Computed values

Formula, Space group, System, Functional, Remark, Result
reaction ScI3* + SiH3* → ScI2* + SiH3I* on Sc/Si-terminated ScSi(010) (axes c < a < b), -, -, harmonic transition-state theory on rev-vdW-DF2, "this method missed its lab check on barriers; the barrier may be too low, as DFT didn't follow the whole path; the path's real top is probably higher; only an estimate, as no saddle converged", "log10 of the forward rate constant in s⁻¹ (200 °C, per site at unit coverages) -4.0; log10 of the forward rate constant in s⁻¹ (300 °C, per site at unit coverages) -1.0; log10 of the forward rate constant in s⁻¹ (400 °C, per site at unit coverages) 1.2"
a bilayer of H-MoSeTe (Se-Mo-Te from the bottom) on H-MoSeTe (Te-Mo-Se from the bottom) in AbA BaB stacking, -, "sites lettered from the bottom, anions in capitals", optB86b-vdW, not checked against measurements, interlayer shear mode of rigid layers 15.5 cm-1; interlayer breathing mode of rigid layers 29.1 cm-1
a-InGaZnO4 surface at a coverage of 6.9 OH/nm², -, "loss peak (mostly the O-H stretch of OH bonded to Ga and In) in the infrared difference spectrum (after less before, reacting groups only, field normal to the surface, 20 cm-1 line width) of the step O-H* + WF6 → O-WF5* + HF, 1.2 nm² cell", r²SCAN+rVV10, "not checked against measurements; one small patch, and a learned potential made the glass; the product may have lower forms", "infrared intensity lost (per cell, as that of one line of the same height) 23 km/mol"
amorphous Si3N4 with 4.3 NH2 and 4.3 NH per nm², -, "band of the symmetric N-H stretch of weakly hydrogen-bonded NH2 bonded to Si (one mode per cell) at the reacting site before the step N-H* + HfCl4 → N-HfCl3* + HCl, 1.2 nm² cell", DFT-PBEsol, "not checked against measurements; one small patch, and a learned potential made the glass; rough, from few k-points", "infrared intensity (per cell, summed over both in-plane directions) 91 km/mol"
Al0.75Sc0.25N in the sodium chloride structure with Be occupying 2.08% of the cation positions and O occupying 2.08% of the anion positions, -, "stress-free, one quasi-random Al35Sc12BeN47O cell", r²SCAN+rVV10, -, effective coordination number of Al 5.9; mean bond length of Al 2.053 Å; effective coordination number of Sc 5.9; mean bond length of Sc 2.149 Å; effective coordination number of Be 3.0; mean bond length of Be 1.731 Å
(001) silicon with Hf0.5Zr0.5O2 over an interlayer of SiO2, -, O atom (bonded to 2 Hf at 1.97 to 2.31 Å and 1 Zr at 2.16 Å; 3.5 Å from the defect's centre; 2.3 Å into the amorphous Hf0.5Zr0.5O2 from the SiO2/Hf0.5Zr0.5O2 interface nearest the channel's lower face) at interstitial H (charge -1; 4.4 Å into the amorphous Hf0.5Zr0.5O2 from the SiO2/Hf0.5Zr0.5O2 interface nearest the channel's lower face) in a stack, r²SCAN ΔSCF on HSE06 geometries, "atoms' shifts narrowly missed their lab check; one small model of the interface; includes a wider rearrangement of the stack; without the defect, a final state kept from drawing electrons into an empty level; not converged with the cell's size", core-level O 1s binding-energy shift (relative to the same atom without the defect) -0.29 eV
Ge vacancy near the SiO2/strained Si0.75Ge0.25(110) interface (in-plane lattice parameter of Si), -, "4.8 Å into the Si0.75Ge0.25 from interface 1, at a site bonded to 1 Ge + 3 Si, Fermi level at the VBM of Si0.75Ge0.25, against Ge", HISS, one site in one model; the defect moves or rebonds away from this site; its rebonding leaves an atom further out short of a bond; not converged with the cell's size; not checked against measurements, formation energy (charge -3) 7.00 eV; formation energy (charge -4) 8.57 eV
wurtzite AlN, P63mc, "Y on Al's site next to interstitial N, charge +2, spin 1/2, about C1 symmetry, nucleus: Al with 5 N at 1.86 to 2.14 Å and 2 Al at 2.61 to 2.62 Å, 1.88 Å from the atom with the most spin", DD-PBE0 on HSE06 geometries, the isotropic part lacks core polarization, isotropic ²⁷Al hyperfine coupling a 3.19 MHz; axial ²⁷Al hyperfine coupling b (A∥ = a + 2b) 3.97 MHz